Relaxed structures from a DFT study of the reaction O-H* + O-SiH(NMe2)2* → (O)2SiH(NMe2)* + HNMe2 (later ligand exchange; following O-H* + SiH(NMe2)3 → O-SiH(NMe2)2* + HNMe2; the grafted Si is bonded to one O of the surface) on hydroxylated monoclinic HfO2(-111), with 2.3 terminal OH and 2.3 bridging OH per nm²

They can include metastable forms, forms that only their symmetry keeps from distorting, and reference structures, such as a clean host or a free molecule. Many lattices were held, and may come from another functional. Learned potentials proposed many of the starting structures, and made any amorphous part.

A slab (4 C, 24 H, 36 Hf, 2 N, 78 O and 1 Si atoms), relaxed in r2SCAN+rVV10 with the first 45 atoms held:
145
Lattice="11.8704 0 0 -4.9449 11.0328 0 0 0 27.5" pbc="T T F"
H 5.751 0.775 6.004
H 0.148 4.439 6
H 6.411 8.122 6.001
O 6.536 0.742 6.556
O 0.933 4.409 6.553
O 7.196 8.091 6.554
H 7.313 2.317 6.789
H 1.708 5.995 6.787
H -3.897 9.674 6.787
O 7.827 3.063 7.194
O 2.221 6.74 7.193
O -3.384 10.418 7.194
O 10.59 0.437 7.717
O 4.985 4.115 7.717
O -0.62 7.793 7.717
O 4.18 0.523 7.891
O -1.425 4.201 7.891
O 4.84 7.878 7.891
O 1.743 1.992 8.309
Hf 9.5 2.307 8.263
O 8.008 5.67 8.308
Hf 3.895 5.984 8.263
O 2.403 9.348 8.307
Hf -1.71 9.662 8.263
Hf 6.26 0.164 8.485
O 8.253 0.694 8.528
Hf 3.756 2.563 8.468
Hf 0.655 3.841 8.484
O 2.648 4.372 8.528
Hf -1.849 6.241 8.467
Hf 6.92 7.519 8.484
O -2.957 8.05 8.527
Hf 4.416 9.918 8.467
Hf 0.508 0.409 8.787
Hf 6.774 4.087 8.787
Hf 1.168 7.764 8.787
O 5.817 2.116 9.188
O 0.213 5.793 9.187
O 6.478 9.47 9.187
O -0.556 2.245 9.378
O 5.71 5.923 9.378
O 0.104 9.6 9.378
O 8.502 3.201 9.728
O 2.897 6.879 9.728
O -2.708 10.556 9.728
O 3.717 2.794 10.437
O -1.898 6.476 10.426
O 4.359 10.136 10.434
O 6.627 0.166 10.79
O 1.017 3.821 10.791
O 7.279 7.524 10.776
O 0.206 0.306 10.948
O 6.469 3.974 10.947
O 0.865 7.657 10.936
Hf 5.497 1.983 11.289
Hf -0.109 5.653 11.282
Hf 6.156 9.334 11.274
O 4.218 0.418 11.537
O -1.389 4.086 11.528
Hf 5.993 5.975 11.532
Hf 0.401 9.642 11.531
Hf -0.284 2.288 11.588
O 4.872 7.764 11.552
O 9.614 1.667 11.707
Hf 8.521 3.505 11.73
O 4.035 5.349 11.733
O -1.568 9.051 11.726
Hf 2.9 7.183 11.776
Hf -2.693 10.869 11.757
Hf 8.35 0.092 12.01
Hf 2.751 3.792 11.987
Hf -2.84 7.49 11.986
O 8.032 5.508 12.308
O 1.766 1.806 12.366
O 2.4 9.148 12.371
O 1.624 5.627 12.507
O -3.979 9.325 12.503
O 7.236 1.956 12.557
O -1.078 6.627 12.821
O 5.166 10.257 12.848
O 4.524 2.895 12.877
O 0.42 10.079 13.546
O -0.274 2.621 13.606
O 6.031 6.359 13.559
O 8.881 3.582 13.814
O 3.231 7.186 13.93
O -2.354 10.905 13.938
O 2.449 3.692 14.088
O -3.145 7.405 14.103
O 3.051 11.021 14.118
Hf 7.771 5.41 14.427
Hf 1.455 1.732 14.502
Hf 2.075 9.106 14.602
Hf 7.709 2.047 14.724
O 6.508 3.852 14.745
Hf 4.516 3.269 14.817
O -0.01 5.037 14.839
Hf 1.987 5.609 14.804
Hf -1.066 6.816 14.801
Hf -3.618 9.398 14.771
Hf 5.137 10.522 14.793
O 0.218 0.137 14.857
O 0.907 7.431 14.913
O 6.321 8.757 14.961
O 5.751 1.524 15.135
Hf 5.006 7.153 15.055
Hf -0.471 10.945 15.06
O 9.719 1.449 15.18
Hf -1.365 3.449 15.179
O 4.093 5.257 15.439
O -2.363 5.366 15.521
O -1.507 8.891 15.466
O 3.29 1.719 15.556
O 3.912 8.983 15.592
O 0.405 2.69 16.142
O 6.704 6.281 16.115
O 0.967 9.977 16.075
O 8.578 3.057 16.434
H 0.916 3.44 16.535
H 7.289 6.81 16.687
H 8.143 3.829 16.815
O 1.751 5.078 16.765
O -3.372 9.457 16.793
H -1.154 7.208 16.924
Si -2.112 8.432 17.107
H 2.582 5.021 17.247
H 0 9.495 17.374
H 3.344 0.269 17.638
H -1.696 5.754 18.123
N -0.792 9.378 18.075
N -3.009 7.395 18.218
C -1.212 10.738 18.491
H 7.335 8.789 18.58
H 8.529 5.363 18.656
C -2.54 6.116 18.712
H 4.583 0.235 18.928
H 0.086 7.637 18.867
H 6.905 7.104 18.969
C 7.711 7.853 18.99
C -0.255 8.61 19.221
H -2.022 10.659 19.219
H 0.584 9.154 19.662
H -2.227 6.169 19.768
H -1.04 8.472 19.966
H 7.971 8.001 20.051

A slab (2 C, 17 H, 36 Hf, 1 N, 78 O and 1 Si atoms), relaxed in r2SCAN+rVV10 with the first 45 atoms held:
135
Lattice="11.8704 0 0 -4.9449 11.0328 0 0 0 27.5" pbc="T T F"
H 5.751 0.775 6.004
H 0.148 4.439 6
H 6.411 8.122 6.001
O 6.536 0.742 6.556
O 0.933 4.409 6.553
O 7.196 8.091 6.554
H 7.313 2.317 6.789
H 1.708 5.995 6.787
H -3.897 9.674 6.787
O 7.827 3.063 7.194
O 2.221 6.74 7.193
O -3.384 10.418 7.194
O 10.59 0.437 7.717
O 4.985 4.115 7.717
O -0.62 7.793 7.717
O 4.18 0.523 7.891
O -1.425 4.201 7.891
O 4.84 7.878 7.891
O 1.743 1.992 8.309
Hf 9.5 2.307 8.263
O 8.008 5.67 8.308
Hf 3.895 5.984 8.263
O 2.403 9.348 8.307
Hf -1.71 9.662 8.263
Hf 6.26 0.164 8.485
O 8.253 0.694 8.528
Hf 3.756 2.563 8.468
Hf 0.655 3.841 8.484
O 2.648 4.372 8.528
Hf -1.849 6.241 8.467
Hf 6.92 7.519 8.484
O -2.957 8.05 8.527
Hf 4.416 9.918 8.467
Hf 0.508 0.409 8.787
Hf 6.774 4.087 8.787
Hf 1.168 7.764 8.787
O 5.817 2.116 9.188
O 0.213 5.793 9.187
O 6.478 9.47 9.187
O -0.556 2.245 9.378
O 5.71 5.923 9.378
O 0.104 9.6 9.378
O 8.502 3.201 9.728
O 2.897 6.879 9.728
O -2.708 10.556 9.728
O 3.697 2.767 10.434
O -1.904 6.446 10.435
O 4.359 10.115 10.435
O 6.61 0.149 10.779
O 1.006 3.827 10.783
O 7.27 7.512 10.793
O 0.209 0.296 10.939
O 6.469 3.979 10.94
O 0.865 7.651 10.936
Hf 5.492 1.98 11.289
Hf -0.115 5.657 11.293
Hf 6.152 9.333 11.295
Hf -0.269 2.278 11.543
Hf 0.388 9.633 11.533
O 4.222 0.413 11.611
O -1.379 4.089 11.618
Hf 5.994 5.962 11.576
O 4.885 7.768 11.625
O 9.623 1.684 11.666
Hf 8.509 3.493 11.743
O 4.019 5.357 11.681
O -1.589 9.04 11.673
Hf 2.911 7.165 11.752
Hf -2.7 10.851 11.752
Hf 8.356 0.124 11.978
Hf 2.751 3.792 11.983
Hf -2.85 7.474 11.986
O 8.04 5.476 12.333
O 2.426 9.144 12.343
O 1.77 1.796 12.352
O 7.233 1.954 12.495
O 1.633 5.627 12.504
O -3.974 9.307 12.526
O 4.546 3.003 12.835
O -1.055 6.686 12.841
O 5.21 10.377 12.831
O -0.27 2.529 13.574
O 5.989 6.206 13.613
O 0.377 9.902 13.562
O 8.801 3.523 13.908
O 3.206 7.192 13.937
O -2.42 10.889 13.923
O 2.427 3.654 14.081
O -3.178 7.326 14.082
O 3.061 11.022 14.064
Hf 1.463 1.679 14.512
Hf 7.743 5.338 14.47
Hf 2.112 9.031 14.474
O -0.006 5.063 14.724
O 6.239 8.735 14.732
O 5.586 1.39 14.758
Hf 7.599 1.926 14.802
Hf 4.49 3.213 14.794
Hf 1.984 5.601 14.796
Hf -1.115 6.883 14.807
Hf -3.621 9.27 14.805
Hf 5.141 10.578 14.789
O 0.249 0.073 15.031
Hf -1.26 3.466 15.033
O 6.505 3.751 14.991
O 0.898 7.443 14.997
Hf -0.613 10.822 15.023
Hf 4.978 7.18 15.123
O 9.672 1.551 15.336
O 4.054 5.235 15.431
O -1.545 8.925 15.358
O 3.882 9.056 15.5
O 3.259 1.666 15.576
O -2.329 5.323 15.559
O 0.411 2.712 16.097
O 6.812 6.296 16.075
O 1.079 10.064 16.093
H 0.925 3.468 16.494
H 1.636 10.777 16.478
O 1.688 5.012 16.731
O 7.992 8.644 16.745
O 7.426 1.473 16.772
H 2.498 4.943 17.244
Si 7.14 7.392 17.244
H 6.658 1.767 17.27
N 5.418 7.801 17.497
H 5.778 9.883 17.469
H 4.113 9.418 17.918
H 4.909 5.802 17.963
C 5.167 9.154 18.015
H 3.612 6.987 18.24
C 4.692 6.812 18.318
H 7.703 6.764 18.458
H 5.46 9.226 19.071
H 4.973 6.885 19.377

A slab (2 C, 17 H, 36 Hf, 1 N, 78 O and 1 Si atoms), relaxed in r2SCAN+rVV10 with the first 45 atoms held:
135
Lattice="11.8704 0 0 -4.9449 11.0328 0 0 0 27.5" pbc="T T F"
H 5.751 0.775 6.004
H 0.148 4.439 6
H 6.411 8.122 6.001
O 6.536 0.742 6.556
O 0.933 4.409 6.553
O 7.196 8.091 6.554
H 7.313 2.317 6.789
H 1.708 5.995 6.787
H -3.897 9.674 6.787
O 7.827 3.063 7.194
O 2.221 6.74 7.193
O -3.384 10.418 7.194
O 10.59 0.437 7.717
O 4.985 4.115 7.717
O -0.62 7.793 7.717
O 4.18 0.523 7.891
O -1.425 4.201 7.891
O 4.84 7.878 7.891
O 1.743 1.992 8.309
Hf 9.5 2.307 8.263
O 8.008 5.67 8.308
Hf 3.895 5.984 8.263
O 2.403 9.348 8.307
Hf -1.71 9.662 8.263
Hf 6.26 0.164 8.485
O 8.253 0.694 8.528
Hf 3.756 2.563 8.468
Hf 0.655 3.841 8.484
O 2.648 4.372 8.528
Hf -1.849 6.241 8.467
Hf 6.92 7.519 8.484
O -2.957 8.05 8.527
Hf 4.416 9.918 8.467
Hf 0.508 0.409 8.787
Hf 6.774 4.087 8.787
Hf 1.168 7.764 8.787
O 5.817 2.116 9.188
O 0.213 5.793 9.187
O 6.478 9.47 9.187
O -0.556 2.245 9.378
O 5.71 5.923 9.378
O 0.104 9.6 9.378
O 8.502 3.201 9.728
O 2.897 6.879 9.728
O -2.708 10.556 9.728
O 3.696 2.768 10.435
O -1.904 6.444 10.435
O 4.359 10.11 10.433
O 6.607 0.149 10.777
O 1.006 3.827 10.785
O 7.27 7.51 10.792
O 0.21 0.295 10.938
O 6.468 3.979 10.94
O 0.864 7.651 10.936
Hf 5.488 1.982 11.291
Hf -0.114 5.657 11.294
Hf 6.153 9.331 11.294
Hf -0.268 2.277 11.542
Hf 0.387 9.633 11.535
O 4.22 0.414 11.611
O -1.376 4.088 11.623
Hf 5.992 5.961 11.576
O 4.885 7.768 11.626
O 9.623 1.683 11.659
Hf 8.51 3.492 11.741
O 4.018 5.359 11.682
O -1.591 9.04 11.672
Hf 2.91 7.168 11.754
Hf -2.701 10.851 11.753
Hf 8.357 0.122 11.969
Hf 2.752 3.793 11.987
Hf -2.85 7.473 11.986
O 8.04 5.473 12.334
O 2.423 9.146 12.345
O 1.768 1.797 12.354
O 7.234 1.953 12.49
O 1.634 5.628 12.506
O -3.975 9.305 12.526
O 4.545 3.007 12.84
O -1.056 6.687 12.841
O 5.217 10.382 12.826
O -0.284 2.507 13.578
O 5.988 6.207 13.612
O 0.372 9.901 13.562
O 8.803 3.512 13.904
O 3.203 7.198 13.941
O -2.427 10.887 13.924
O 3.076 11.028 14.049
O 2.424 3.652 14.085
O -3.182 7.324 14.081
Hf 1.463 1.676 14.513
Hf 7.741 5.335 14.468
Hf 2.103 9.04 14.483
O 5.585 1.387 14.731
O -0.007 5.061 14.723
O 6.231 8.74 14.728
Hf 7.58 1.921 14.785
Hf 4.491 3.208 14.804
Hf 1.985 5.602 14.796
Hf -1.117 6.883 14.806
Hf -3.624 9.269 14.804
Hf 5.141 10.58 14.784
O 0.243 0.074 15.037
Hf -1.261 3.467 15.03
O 6.506 3.75 14.988
O 0.896 7.443 14.997
Hf -0.613 10.821 15.032
Hf 4.974 7.181 15.12
O 9.653 1.566 15.402
O 4.052 5.237 15.428
O -1.553 8.921 15.354
O 3.882 9.067 15.502
O 3.259 1.661 15.574
O -2.332 5.319 15.558
O 0.41 2.714 16.097
O 6.811 6.296 16.07
O 1.067 10.067 16.084
H 0.925 3.473 16.491
H 1.587 10.824 16.476
O 7.303 1.312 16.717
O 1.685 5.013 16.73
O 7.983 8.646 16.744
H 8.112 1.27 17.235
H 2.494 4.936 17.245
Si 7.138 7.388 17.242
N 5.414 7.789 17.5
H 5.764 9.869 17.484
H 4.099 9.391 17.927
H 4.919 5.783 17.957
C 5.156 9.136 18.025
H 3.614 6.958 18.241
C 4.695 6.79 18.317
H 7.706 6.759 18.453
H 5.444 9.202 19.083
H 4.977 6.86 19.375

A slab (2 C, 17 H, 36 Hf, 1 N, 78 O and 1 Si atoms), relaxed in r2SCAN+rVV10 with the first 45 atoms held:
135
Lattice="11.8704 0 0 -4.9449 11.0328 0 0 0 27.5" pbc="T T F"
H 5.751 0.775 6.004
H 0.148 4.439 6
H 6.411 8.122 6.001
O 6.536 0.742 6.556
O 0.933 4.409 6.553
O 7.196 8.091 6.554
H 7.313 2.317 6.789
H 1.708 5.995 6.787
H -3.897 9.674 6.787
O 7.827 3.063 7.194
O 2.221 6.74 7.193
O -3.384 10.418 7.194
O 10.59 0.437 7.717
O 4.985 4.115 7.717
O -0.62 7.793 7.717
O 4.18 0.523 7.891
O -1.425 4.201 7.891
O 4.84 7.878 7.891
O 1.743 1.992 8.309
Hf 9.5 2.307 8.263
O 8.008 5.67 8.308
Hf 3.895 5.984 8.263
O 2.403 9.348 8.307
Hf -1.71 9.662 8.263
Hf 6.26 0.164 8.485
O 8.253 0.694 8.528
Hf 3.756 2.563 8.468
Hf 0.655 3.841 8.484
O 2.648 4.372 8.528
Hf -1.849 6.241 8.467
Hf 6.92 7.519 8.484
O -2.957 8.05 8.527
Hf 4.416 9.918 8.467
Hf 0.508 0.409 8.787
Hf 6.774 4.087 8.787
Hf 1.168 7.764 8.787
O 5.817 2.116 9.188
O 0.213 5.793 9.187
O 6.478 9.47 9.187
O -0.556 2.245 9.378
O 5.71 5.923 9.378
O 0.104 9.6 9.378
O 8.502 3.201 9.728
O 2.897 6.879 9.728
O -2.708 10.556 9.728
O 3.713 2.772 10.439
O -1.901 6.452 10.422
O 4.353 10.131 10.432
O 6.616 0.173 10.803
O 1.021 3.804 10.793
O 7.271 7.523 10.773
O 0.21 0.303 10.947
O 6.471 3.974 10.945
O 0.86 7.656 10.941
Hf 5.499 1.985 11.291
Hf -0.094 5.638 11.268
Hf 6.142 9.337 11.271
O -1.378 4.082 11.547
Hf 5.987 5.968 11.533
O 4.222 0.417 11.58
Hf -0.283 2.276 11.597
O 4.872 7.767 11.578
Hf 0.395 9.645 11.58
O 9.61 1.676 11.695
Hf 8.526 3.511 11.732
O 4.026 5.349 11.707
O -1.58 9.04 11.705
Hf 2.891 7.187 11.772
Hf -2.681 10.857 11.762
Hf 8.345 0.103 12.007
Hf 2.757 3.789 11.984
Hf -2.844 7.477 11.953
O 8.036 5.507 12.314
O 1.778 1.778 12.386
O 2.397 9.16 12.359
O 1.621 5.621 12.496
O -3.984 9.322 12.501
O 7.24 1.974 12.569
O -1.065 6.631 12.796
O 5.177 10.306 12.826
O 4.548 2.929 12.868
O -0.282 2.568 13.616
O 6.016 6.291 13.558
O 0.339 9.989 13.61
O 8.887 3.603 13.832
O 3.212 7.157 13.908
O -2.366 10.837 14.02
O 2.442 3.685 14.067
O -3.123 7.393 14.064
O 3.046 11.025 14.1
Hf 7.771 5.416 14.444
Hf 1.457 1.7 14.51
Hf 2.046 9.106 14.602
Hf 7.709 2.051 14.736
Hf -1.05 6.78 14.743
Hf -3.694 9.33 14.704
Hf 4.519 3.278 14.809
O 6.524 3.862 14.807
O -0.022 5.005 14.788
Hf 1.983 5.586 14.796
O 6.271 8.73 14.777
Hf 5.111 10.518 14.777
O 0.212 0.097 14.94
Hf 4.969 7.139 15.024
O 0.905 7.394 14.951
O 9.707 1.444 15.178
O 5.753 1.537 15.158
Hf -1.364 3.433 15.195
Hf -0.45 10.953 15.233
O 4.076 5.254 15.444
O 3.295 1.761 15.519
O -2.346 5.411 15.57
O -1.434 8.75 15.606
O 3.925 8.97 15.569
O 0.409 2.676 16.139
O 6.701 6.367 16.099
O 1.091 10.014 16.055
O 8.614 3.06 16.442
H 0.926 3.436 16.52
H 7.21 7.059 16.552
O 1.721 4.997 16.735
H 8.183 3.822 16.846
O -3.635 9.021 16.77
Si -2.066 8.981 17.111
H 2.529 4.964 17.255
H 1.593 0.487 17.359
N -1.444 10.581 17.528
C 2.47 0.498 18.007
H 2.88 1.51 18.011
H -1.633 7.959 18.089
H 0.424 9.831 18.209
H 5.118 0.519 18.488
C -0.319 10.574 18.495
H 2.149 0.235 19.023
H -0.689 10.377 19.509
